First-principles data

Measurements on ZnCu2SiS4 (orthorhombic, wurtzite-derived, Pmn21) find a band gap of 2.94 eV. stannite-type ZnCu2SiS4 was studied in HSE06, where its computed electronic band gap equals 2.53 eV.
Within r2SCAN, CoFe3Si4 (P21) is found to have a ρ of 6.56 g/cm^3, a formation energy with respect to competing phases of 3 meV per atom, a cohesive energy (E_coh) of 5.01 eV/atom and a Fermi-level density of states of 0.13 per eV per atom.
Within Meep, on r2SCAN+U with the gap of HSE06, VRh11O18 (P3) is found to have a wire-grid extinction ratio (ER) at λ = 365 nm of 34.3 dB and a WGP transmission T (λ = 365 nm) of 59 %.
The (112) surface plane of Pt2LaSi2 (I4/mmm) was studied in r2SCAN, where its surface energy equals 1.21 J m-2.
Pt7Hf6SnS28 (R-3) was studied in G0W0 with spin-orbit coupling, where its computed electronic band gap equals 1.97 eV.
Ba3AsN (P63/mmc) (temperature: 600, bands: hse06, doping: 19) was studied in Boltzmann transport at a constant relaxation time (r2SCAN's bands fitted to HSE06's, with spin-orbit coupling), where its thermoelectric power from the band structure alone for 10¹⁹ electrons/cm³ at 600 K equals -355 μV K⁻¹, its transport effective mass at an electron density of 10¹⁹ cm⁻³ and 600 K equals 0.50 mₑ, its Fermi surface complexity factor at an electron concentration of 10¹⁹ cm⁻³ and 600 K equals 2.0, its doping-optimized n-type power factor at 600 K for a 10 fs scattering time equals 18.0 μW/(cm K²), its best-axis power factor S²σ at optimal electron doping at 600 K for a relaxation time of 10 fs equals 29.1 μW/(cm K²) and its n-type power factor anisotropy at 600 K (best-axis peak over worst-axis value at the same doping) equals 1.4.
forsterite (Mg2SiO4) (Pnma) was studied in r2SCAN, where its phonon MFP at 50% of cumulative κL at 300 K from the Boltzmann transport equation with r2SCAN equals 29.7 nm and its Γ_4ph/Γ_total of heat-carrying phonons at 300 K (r2SCAN, BTE) equals 4.0 %.
Within r2SCAN+U, V2MnK2O7 (P-421m) is found to have a volume per atom of 17.1 Å³/atom.
Within r2SCAN+U, Ru2FeSrBa4O12 (Fmm2) is found to have a total magnetic moment per atom of 0.00 μB per atom.
In2AgNaSe4 (R-3m) (temperature: 300) was studied in Boltzmann equation in PET-MAD, on a structure that the potential relaxed and DFT didn't, where its average lattice thermal conductivity at 300 K from the Boltzmann transport equation with a machine-learned potential equals 0.91 W/(m·K), its largest principal value of the lattice thermal conductivity tensor at 300 K (machine learning interatomic potential, phonon BTE) equals 1.10 W/(m·K), its κL along the lowest-κ direction at 300 K (MLIP, BTE) equals 0.52 W/(m·K), its ratio of largest to smallest principal lattice thermal conductivity at 300 K from the phonon Boltzmann equation with a machine-learnt potential equals 2.12, its orientation-averaged phonon thermal conductivity at 300 K excluding phonon-isotope scattering (BTE with MLIP force constants) equals 0.91 W/(m·K) and its MLIP-BTE average phonon linewidth normalized by frequency at 300 K equals 6.77 %.
1T-NbS2 was studied in rev-vdW-DF2, where its volume per atom equals 19.0 Å³/atom.
Within r2SCAN+rVV10, the (010) surface of NaBeB4 (Cmcm) is found to have a surface energy of 1.18 J m-2.